Simulation summary

- trigonal HfTiSe$_{2}$Te$_{2}$ (P3m1, trigonal), biaxially strained by -0.5% in the (0001) plane: r2SCAN+D3(BJ) cell length a 3.739 Å, c-axis lattice parameter 12.90 Å, crystallographic density D$_{x}$ 6.800 g/cm3, average distance from each atom to its closest neighbor 2.672 Å, min. Se–1NN distance 2.551 Å, longest Se bond length in the first coordination shell 2.636 Å
- orthorhombic CaCuOS (Pmmm, orthorhombic): DFT-PBE cell length a 3.689 Å, b 4.069 Å, c-axis lattice parameter 4.470 Å, crystallographic density D$_{x}$ 3.753 g/cm3, average distance from each atom to its closest neighbor 2.263 Å
- La2FeAlO6 (P4/mmm), at 10 GPa: DFT-PBE cell length a 3.766 Å, c-axis lattice parameter 7.592 Å, crystallographic density D$_{x}$ 7.041 g/cm3, average distance from each atom to its closest neighbor 2.034 Å, min. La–1NN distance 2.663 Å, longest La bond length in the first coordination shell 2.676 Å
- tetragonal magnesium zinc oxide Mg$_{2}$Zn$_{3}$O$_{5}$ (I$\bar{4}$m2, tetragonal), -1.5% axial strain in the [001] direction: DFT-PBEsol cell length a 3.258 Å, c-axis lattice parameter 22.31 Å, crystallographic density D$_{x}$ 4.555 g/cm3, average distance from each atom to its closest neighbor 1.971 Å, min. Zn–1NN distance 1.974 Å, longest Zn bond length in the first coordination shell 1.977 Å
- tetragonal lead titanium tin oxide Pb$_{3}$Ti$_{2}$SnO$_{9}$ (P4/mmm, tetragonal), P = 12 GPa: DFT-r2SCAN cell length a 3.919 Å, c-axis lattice parameter 11.71 Å, crystallographic density D$_{x}$ 9.048 g/cm3, average distance from each atom to its closest neighbor 2.095 Å, min. Pb–1NN distance 2.729 Å, longest Pb bond length in the first coordination shell 2.830 Å
- orthorhombic Sn$_{2}$Si$_{3}$Ge$_{5}$ (Imm2, orthorhombic), +1.5% axial strain in the [010] direction: DFT-r2SCAN cell length a 4.069 Å, b 20.65 Å, c-axis lattice parameter 5.751 Å, crystallographic density D$_{x}$ 4.706 g/cm3, average distance from each atom to its closest neighbor 2.458 Å, min. Si–1NN distance 2.421 Å
- trigonal Ga$_{3}$PAs$_{2}$ (P3m1, trigonal), -2% axial strain in the [1$\bar{1}$00] direction: DFT-PBEsol cell length a 3.884 Å, c-axis lattice parameter 19.52 Å, crystallographic density D$_{x}$ 5.014 g/cm3, average distance from each atom to its closest neighbor 2.387 Å, min. Ga–1NN distance 2.364 Å, longest Ga bond length in the first coordination shell 2.456 Å
- tetragonal Pt-Cu-Al compound PtCuAl (I4mm, tetragonal), P = 6 GPa: DFT-PBEsol cell length a 3.054 Å, c-axis lattice parameter 8.361 Å, crystallographic density D$_{x}$ 12.16 g/cm3, average distance from each atom to its closest neighbor 2.532 Å, min. Pt–1NN distance 2.559 Å, longest Pt bond length in the first coordination shell 3.054 Å
- 2H beta-gallium monoselenide, P = 0.5 GPa: PBE+D3(BJ) cell length a 3.758 Å, c-axis lattice parameter 15.78 Å, crystallographic density D$_{x}$ 5.119 g/cm3, average distance from each atom to its closest neighbor 2.454 Å, min. Ga–1NN distance 2.437 Å, longest Ga bond length in the first coordination shell 2.471 Å; vs observed: GaSe (hexagonal, P63/mmc) at ambient pressure: density = 5.03 g/cm³; GaSe (β, hexagonal, P63/mmc) at ambient pressure: a = 3.742, c = 15.919 Å
- orthorhombic lead tin oxide PbSnO$_{2}$ (Cmc2$_{1}$, orthorhombic): rVV10 cell length a 4.852 Å, b 5.237 Å, c-axis lattice parameter 11.85 Å, crystallographic density D$_{x}$ 7.894 g/cm3, average distance from each atom to its closest neighbor 2.194 Å, min. O–1NN distance 2.135 Å
- CuAu-I GaAlAs$_{2}$, biaxially strained by -1% in the (001) plane: DFT-PBE cell length a 4.022 Å, c-axis lattice parameter 5.783 Å, crystallographic density D$_{x}$ 4.377 g/cm3, average distance from each atom to its closest neighbor 2.474 Å, min. Ga–1NN distance 2.481 Å, longest Ga bond length in the first coordination shell 2.481 Å
- trigonal gallium aluminum nitride Ga$_{2}$AlN$_{3}$ (P3m1, trigonal), P = 9 GPa: DFT-PBEsol cell length a 3.114 Å, c-axis lattice parameter 15.14 Å, crystallographic density D$_{x}$ 5.441 g/cm3, average distance from each atom to its closest neighbor 1.893 Å, min. Ga–1NN distance 1.907 Å, longest Ga bond length in the first coordination shell 1.932 Å
- monoclinic scandium orthoaluminate (ScAlO$_{3}$) (C2/m, monoclinic): DFT-PBEsol cell length a 12.59 Å, b 3.116 Å, c-axis lattice parameter 5.840 Å, crystallographic density D$_{x}$ 3.551 g/cm3, average distance from each atom to its closest neighbor 1.829 Å, angle β between the conventional lattice vectors a and c 101.8 degrees; vs observed: ScAlO3 (perovskite, Pnma): density = 4.28 g/cm³
- NbMo3S8 (P-6m2), -0.75% uniaxial strain along [0001]: PBE+D3(BJ) cell length a 3.186 Å, c-axis lattice parameter 23.79 Å, crystallographic density D$_{x}$ 5.058 g/cm3, average distance from each atom to its closest neighbor 2.414 Å, min. S–1NN distance 2.405 Å, longest S bond length in the first coordination shell 2.441 Å
- orthorhombic Nd-Fe-Ga-Al compound NdFeGaAl$_{3}$ (Pmma, orthorhombic): DFT-PBE cell length a 7.681 Å, b 4.052 Å, c-axis lattice parameter 6.917 Å
- Hf4CN3 (Pmmm), -1.2% uniaxial strain along [001]: DFT-PBE cell length a 3.249 Å, b 4.556 Å, c-axis lattice parameter 6.385 Å, crystallographic density D$_{x}$ 13.49 g/cm3, average distance from each atom to its closest neighbor 2.264 Å, min. Hf–1NN distance 2.259 Å